Calculated properties

WSe2, sheet by PBE -> mean 2D Young's modulus 116.1 N/m
ruthenium nickel silicide RuNi₃Si₈ (P4/mmm) by GFN1-xTB (tight binding) -> lowest zone-center optical phonon frequency (negative if imaginary) -103.8 cm⁻¹